Computed values

compound, space group, system, functional, result
β-FeSi2, -, "lead-on-iron substitution (site 1 of 2), 1 in 8", r²SCAN, lattice parameter along the a axis 10.40 angstrom; lattice parameter b 7.855 angstrom; c lattice constant 8.034 angstrom; average distance from the impurity site to the 8 nearest atoms 2.765 angstrom; relative change in volume per atom 10.44 %
Ba2CuGa7, "C222, #21", "aluminum-on-gallium substitution (site 1 of 5), 1 in 21", r²SCAN, lattice parameter along the a axis 6.343 angstrom; lattice parameter b 6.353 angstrom; c lattice constant 10.82 angstrom; average distance from the impurity site to the 4 nearest atoms 2.608 angstrom; relative change in volume per atom 0.113 %
CoCrO4, "C2/c, #15", -, r²SCAN, lattice parameter along the a axis 5.493 angstrom; lattice parameter b 8.166 angstrom; c lattice constant 6.206 angstrom
Cu4Zn3, "R-3, #148", "aluminum-on-zinc substitution, 8.33% Al", r²SCAN, lattice parameter along the a axis 10.90 angstrom; c lattice constant 5.026 angstrom; average distance from the impurity site to the 8 nearest atoms 2.531 angstrom; relative change in volume per atom 0.203 %
CdI2-type SiS2, "P-3m1, #164", "niobium-on-silicon substitution, 4.17% Nb", r²SCAN+D3(BJ), lattice parameter along the a axis 3.290 angstrom; c lattice constant 5.850 angstrom; average distance from the impurity site to the 6 nearest atoms 2.446 angstrom; relative change in volume per atom 0.924 %
ordered Ge0.75Si0.25, "R3m, #160", -, r²SCAN, lattice parameter along the a axis 3.967 angstrom; c lattice constant 38.86 angstrom
SrLa2O4, "Fd-3m, #227", "sulfur-on-oxygen substitution, 1 in 16", HSE06, lattice parameter along the a axis 10.39 angstrom; average distance from the impurity site to the 4 nearest atoms 2.827 angstrom; relative change in volume per atom 2.718 %
L12-ordered CrPt3, -, "niobium-on-platinum substitution, 1 in 24", GGA-PBEsol, lattice parameter along the a axis 3.868 angstrom; average distance from the impurity site to the 12 nearest atoms 2.725 angstrom; relative change in volume per atom 0.491 %
RbKLi2Se2, "P4mm, #99", "arsenic-on-selenium substitution (site 2 of 2), 1 in 8", r²SCAN, lattice parameter along the a axis 4.591 angstrom; c lattice constant 7.378 angstrom; average distance from the impurity site to the 4 nearest atoms 2.671 angstrom; relative change in volume per atom 1.312 %
SrCa2Ag9, "C2/m, #12", -, r²SCAN, lattice parameter along the a axis 9.905 angstrom; lattice parameter b 5.719 angstrom; c lattice constant 9.796 angstrom
CdGeP2 chalcopyrite, -, "bromine-on-phosphorus substitution, 1 in 16", HSE06, lattice parameter along the a axis 5.766 angstrom; c lattice constant 11.09 angstrom; average distance from the impurity site to the 4 nearest atoms 2.815 angstrom; relative change in volume per atom 2.316 %
KTl2Br3, "C2/m, #12", "chlorine-on-bromine substitution (site 2 of 2), 1 in 15", HSE06, lattice parameter along the a axis 8.208 angstrom; lattice parameter b 14.26 angstrom; c lattice constant 4.743 angstrom; average distance from the impurity site to the 6 nearest atoms 3.284 angstrom; relative change in volume per atom -0.794 %